{"formula": "BaLa3", "sg": "P4/mmm", "case": "(110) surface, 7.9 Å film", "xc": "vdW-DF-cx", "work function [eV]": 1.37}
{"formula": "Sc5AlN6", "sg": "Cmmm", "xc": "DFT-PBEsol", "energy of formation [eV per atom]": -1.93}
{"formula": "Cs₂MoF₆", "sg": "P3̄m1, no. 164", "case": "Ba-for-Cs substitution (BaCs), 1 in 6", "xc": "DFT-r2SCAN", "lattice constant a [Å]": 6.191, "lattice constant c [Å]": 4.893, "mean distance from the doped site to its 12 nearest neighbours [Å]": 2.974, "change in volume per atom [%]": -5.003}
{"formula": "Ag₂Cr₂O₇", "sg": "P1̄, no. 2", "case": "Mo-for-Cr substitution (MoCr) (site 1 of 2), 1 in 8", "xc": "BLYP", "remark": "doubtful: it includes the strain energy of another functional's geometry", "substitution energy [eV]": -0.68}
{"formula": "Zn₄SSe₂Te", "sg": "R3m, no. 160", "xc": "Stillinger-Weber (force field)", "elastic constant C44 [GPa]": 30.58, "Poisson's ratio (Hill average)": 0.320, "longitudinal speed of sound in a polycrystal [km/s]": 5.185, "transverse speed of sound in a polycrystal [km/s]": 2.668, "elastic Debye temperature [K]": 309.7}
{"formula": "SrMg5Pd2", "sg": "Immm", "xc": "SevenNet-0 (machine-learned potential)", "volume [Å³ per atom]": 23.1}
{"formula": "NbWTe₄", "sg": "P3̄m1, no. 164", "case": "neutral vacant Nb site (VNb), 48-atom cell", "xc": "DFT (LDA)", "remark": "doubtful: the cells may differ in a second way, such as a distortion that only some of them made, so their differences needn't come from the stated change", "density of states within about 0.4 eV of the Fermi level [states/eV per atom]": 0.432}
{"formula": "IrRu₃Pt₂Ni₂Si₈", "sg": "Cm, no. 8", "xc": "DFT-r2SCAN", "energy of formation [eV per atom]": -0.51}